[rev-vdW-DF2 on r²SCAN+rVV10 geometries] hydrogenated amorphous SiCN with 39 atomic percent hydrogen (simulated as Si36N22C28H54), reaction Si-N + HBr → Si-Br + H-N of one molecule with one Si-N bond, single representative site, bond length 1.76 Å, nearest neighbors 1 H, 1 N and 2 C for the attacked Si and 3 Si for the leaving N, Si–N–Si angles of 106° and 117° with the breaking bond (remark: not checked against measurements; the glass is a bond-switching model): insertion energy of the intact molecule from the gas phase to a site beside the bond in the empty glass = 0.33 eV